Computed values

## all-amorphous Al2O3-on-InGaZnO4 stack, O atom (bonded to 1 Al at 1.79 Å, 1 Ga at 1.90 Å and 1 Zn at 1.97 Å; 4.3 Å from the defect's centre; 1.8 Å into the amorphous InGaZnO4 from the interface) at an O vacancy with added 2 Cl (charge 0; 0.4 Å into the amorphous InGaZnO4 from the interface) in a stack
r2SCAN ΔSCF on HSE06 geometries results
remark: atoms' shifts narrowly missed their lab check; one small model of the interface; includes a wider rearrangement of the stack
O 1s chemical shift from the average binding energy in the bulk-like region of the amorphous InGaZnO4 in the absence of the defect: 0.37 eV

## amorphous InGaZnO4 loaded with 3.4 nm⁻² HF, starting from the bare surface, recoil ejection of InF from the surface, center-of-mass impulse on InF along the outward normal, with its In atom 1.92 Å below the highest atom and 4 In-O bonds to the substrate, cell area 1.16 nm², T = 0 K
r2SCAN molecular dynamics results
remark: not checked against measurements; may be off, as the trajectory didn't conserve energy well; it passes close to another atom; a learned potential made the glass; the threshold for a recoil of one of its atoms alone could be quite different
threshold energy for recoil ejection of In in the form of InF(OH): 13.7 eV

## amorphous oxide of In and Ga in the atomic ratio 1:2, O atom (bonded to 1 In and 3 Ga; 3.41 Å from the defect) at interstitial H (charge +1; as a hydroxyl; nearest metals Ga at 2.4 Å, Ga at 2.4 Å, Ga at 3.0 Å, Ga at 3.1 Å and In at 3.4 Å)
r²SCAN results
remark: not checked against measurements; a learned potential made the glass; without the cell's charged background, about 0.2 eV higher per unit of positive charge; with the core hole its sign may differ
initial-state O 1s binding energy relative to the average for oxygen in the defect-free film: 0.92 eV
O 1s binding energy shift in the initial-state approximation, relative to the same atom without the defect: 0.19 eV

## Si(111), with one CH3 on each top Si atom, O atom (in HO2Ru; bonded to Ru, and to 2 Si of the surface) of reacted RuO4 (split into HORu (with H from the slab, on C) and 3 × O (on Si)), coverage 0.87 per nm²
HSE06 ΔSCF on r2SCAN+rVV10 geometries results
remark: its lab check passed, but had no case like this; other products may be lower
O 1s binding energy (referenced to the vacuum level of the adsorbate-free surface, calibrated to one measured line): 535.81 eV

## the reaction HI* → H* + I* on Mo(110) precovered with 2.3 (Cp) per nm², 1.75 nm² cell
r2SCAN+rVV10//rev-vdW-DF2 results
remark: not checked against measurements
reaction energy for separately adsorbed reactants and products: -2.82 eV

## dissociation of adsorbed Si2H6 into adsorbed SiH3SiH2 and H on the Br-covered, Si-terminated NbSi2(10-12) surface (6.5 Br nm⁻²), supercell area of 1.53 nm²
r2SCAN+rVV10//rev-vdW-DF2 results
remark: the same calculation in rev-vdW-DF2 missed its lab check on clean surfaces' barriers; the surface itself rearranges; an adsorbed state may be short-lived; the saddle has no imaginary mode on a rigid slab; DFT didn't follow the whole path
activation energy (E_a) relative to the adsorbed reactant state: 0.70 eV

## bare a-Al2O3 surface, intact adsorbed SiMe3Cl, surface concentration Γ = 0.90 nm⁻²
r2SCAN on r2SCAN+rVV10 geometries results
remark: one small patch, and a learned potential made the glass; at best metastable, as a reacted form is lower
adsorbate-induced vacuum level shift relative to the adsorbate-free surface: -1.15 eV

## aluminium nitride, hafnium-on-aluminum substitution paired with a vacant nitrogen site (Hf_Al–Va_N), charge +1, spin 1/2, about Cs symmetry, nucleus: Hf with 4 N at 2.04 to 2.88 Å, part of the defect and with the most spin
HSE results
remark: hardly checked against measurements for such a metal; the orbital term is left out, and may be large; the isotropic part lacks core polarization
¹⁷⁷Hf HFC principal value A_ii (lowest in magnitude): -8.16 MHz
¹⁷⁷Hf HFC principal value A_ii (second largest in magnitude): 12.2 MHz
¹⁷⁷Hf principal hyperfine coupling constant (largest in magnitude): 84.2 MHz

## amorphous oxide of In and Ga in the atomic ratio 1:1, O atom (bonded to 1 In and 3 Ga; 2.95 Å from the defect) at an O vacancy holding two H (charge +2; as one H on metal and a hydroxyl; the missing O was bonded to 3 Ga; nearest metals Ga at 1.9 Å, Ga at 2.0 Å, Ga at 2.4 Å, In at 3.3 Å and Ga at 3.3 Å)
r²SCAN results
remark: such values missed their lab check; a learned potential made the glass
¹⁷O NMR quadrupolar coupling parameter C_Q: -3.30 MHz
electric-field-gradient (EFG) asymmetry η: 0.60

## N2 adsorbed on Rh(111) precovered with 1.9 acac per nm², 1.57 nm² cell, acac: acetylacetonate
r2SCAN+rVV10//rev-vdW-DF2 results
remark: the same calculation in rev-vdW-DF2 missed its lab check on clean surfaces; the slab's lower magnetic state isn't used
E_ads (negative if bound): -0.81 eV

## ZnO(10-10) (wurtzite, clean surface), reacted acetylacetone (enol) (split into C5H7O2 (on Zn) and H (on O)), surface concentration Γ = 0.75 nm⁻²
r2SCAN on r2SCAN+rVV10 geometries results
remark: other products may be lower
adsorbate-induced vacuum level shift relative to the adsorbate-free surface: -0.77 eV

## hydroxylated monoclinic HfO2(-111) with terminal and bridging OH densities of 2.3 and 2.3 nm⁻² respectively, band of the bend of OH bonded to Hf and In (the higher in wavenumber of 2 such; one mode per cell) at the reacting site after the step O-H* + InMe3 → O-InMe2* + CH4, 1.3 nm² surface cell
GGA-PBEsol results
remark: not checked against measurements; another conformer than in r2SCAN+rVV10; noisy force constants; the product may have lower forms; rough, from few k-points
infrared intensity per cell, sum of the two in-plane polarizations: 120 km/mol